Simulation summary

Compound	Symmetry	Method	Result
Na2RaSnS4	I-42m, tetragonal	r²SCAN+rVV10	principal component of the electric field gradient at the tin site 1.40 ×10²¹ V/m²; (Vxx − Vyy)/Vzz at the Sn site 0.00; principal component of the electric field gradient at the sulfur site 13.3 ×10²¹ V/m²; (Vxx − Vyy)/Vzz at the S site 0.12; magnitude of the S quadrupole coupling constant 22.3 MHz; position of the highest-frequency peak in the sulfur NQR spectrum 11.2 MHz
Ca2Ag5	Ibam, orthorhombic	DFT-r2SCAN	principal component of the electric field gradient at the calcium site 1.15 ×10²¹ V/m²; (Vxx − Vyy)/Vzz at the Ca site 0.96; magnitude of the Ca quadrupole coupling constant 1.13 MHz; position of the highest-frequency peak in the calcium NQR spectrum 0.218 MHz
CaY5S6	C2/m, monoclinic	DFT-r2SCAN	principal component of the electric field gradient at the calcium site -0.19 ×10²¹ V/m²; (Vxx − Vyy)/Vzz at the Ca site 0.14; magnitude of the Ca quadrupole coupling constant 0.186 MHz; position of the highest-frequency peak in the calcium NQR spectrum 0.040 MHz
Rb2NpBr4Cl2	C2/m	r²SCAN+U	principal component of the electric field gradient at the rubidium site -1.39 ×10²¹ V/m²; (Vxx − Vyy)/Vzz at the Rb site 0.02; magnitude of the Rb quadrupole coupling constant 4.48 MHz; position of the highest-frequency peak in the rubidium NQR spectrum 2.24 MHz; principal component of the electric field gradient at the bromine site 10.4 ×10²¹ V/m²; (Vxx − Vyy)/Vzz at the Br site 0.35